| Crystal | Space group | Case | Functional | Remark | Result |
|---|---|---|---|---|---|
| thermal ALD of MoSi2 on Si-terminated hexagonal MoSi2(10-11) by sequential exposure to MoI4, SiH4 and H2 | - | doses: 10 Pa for 2 s then 100 Pa for 10 s then 100 Pa for 10 s, with 5 s purges | a mean-field microkinetic model on r2SCAN+rVV10//rev-vdW-DF2 (worse than guessing on published processes) | this model missed its lab check; growth from the precursor alone may be false; saturation is unsure, as dense layers rebuild the surface; self-limited growth, off the film's composition | net GPC (Mo, 200 °C) 2.1 atoms/nm²; net GPC (Si, 200 °C) 1.3 atoms/nm² |
| pristine Ta(110) | - | surface Ta atom (bonded to H and 10 Ta; level with the adsorbate-free surface's top heavy atom) beside reacted SiH2I2 (split into SiH (on Ta), H (on Ta) and 2 × I (on Ta)), coverage 0.81 per nm² | r2SCAN ΔSCF on r2SCAN+rVV10 geometries | its lab check passed, but had no case like this; other products may be lower | Ta 4f7/2 core-level binding energy relative to EF (calibrated against one experimental peak) 21.89 eV; XPS chemical shift of Ta 4f7/2 from the substrate component 0.32 eV; initial-state contribution to the Ta 4f7/2 core-level shift relative to the substrate peak 0.42 eV; final-state contribution to the Ta 4f7/2 core-level shift relative to the substrate peak -0.10 eV |
| gas-phase protolysis Sc(acac)3 + HI → Sc(acac)2I + Hacac | - | Hacac: acetylacetone (enol), acac: acetylacetonate | ωB97M-V//ωB97X-D3(BJ) | this method missed its lab check on activation energies | singlet TS enthalpy at 298 K with respect to the isolated reactants (step 1 of 2) -20.8 kJ/mol |
| ZrSiO4 | I41/amd | N on O's site next to a vacancy of O, charge -1, atom: O with 1 Si at 1.64 Å and 2 Zr at 2.10 to 2.31 Å, 2.5 Å from the defect | PBEsol ΔSCF on r2SCAN geometries | such values missed their lab check | O 1s core-level shift (CLS) referenced to the ideal bulk crystal -0.58 eV |
| the reaction CH3C(CH)N* → CH2C(CH)N* + H* on Co/Si-terminated CoSi2(110) | - | - | harmonic transition-state theory on RPBE//rev-vdW-DF2 | - | log10 of the forward rate constant in s⁻¹ at 200 °C 2.3; log10 of the forward rate constant in s⁻¹ at 300 °C 4.1; log10 of the forward rate constant in s⁻¹ at 400 °C 5.3; log10 of the backward rate constant in site⁻¹ s⁻¹ at 300 °C and unit coverages 6.4 |
| a free-standing (001) film of 6 cation layers cut from polar orthorhombic (Pca21) Hf0.5Zr0.5O2 | - | polar axis c, Hf and Zr in alternate planes, 1×2 cell, with 2 × (OH⁻ added on the positive face and H⁺ added on the negative face), doped with 2 In for Hf and 1 O vacancy per 53 Å² cell, dopants in the outermost cation layer at the polarization's negative face | PBEsol on r2SCAN+rVV10 geometries | not checked against measurements; includes a lasting rearrangement of the host; sensitive to the arrangement of H | change in vacuum-level offset upon doping (positive-polarization face minus negative-polarization face) -0.07 eV |
| reconstructed, initially bare β-Si3N4(0001) surface with 0.7 HF/nm² adsorbed | - | 1.50 nm² cell | r2SCAN+rVV10 | - | mean Bader charge of added F bonded to 1 Si -0.87 e; ⟨d(F–Si)⟩ for added F bonded to 1 Si 1.583 Å |
| reaction Mo(CH2CHCH2)Cp(CO)2* → Mo(cyclo[CCHCHCHCH])(CH2CHCH2)(CO)2* + H* on Mo(321) precovered with 6.6 CO per nm² | - | 1.67 nm² cell | r2SCAN+rVV10//rev-vdW-DF2 | the same calculation in rev-vdW-DF2 missed its lab check on clean surfaces' barriers; the barrier may be far too high, as the path may not begin at the reactant's lowest pose; the barrier may be too low, as DFT didn't follow the whole path; the clean surface was searched harder than the layer | difference in gas-referenced transition-state energy between the covered and clean surfaces (covered − clean) 3.11 eV |